Calculated properties

Calculations on Mo4Ti5 (space group P-3m1) with DFT-HSE06 yield a cell volume per atom of 16.0 A^3/atom.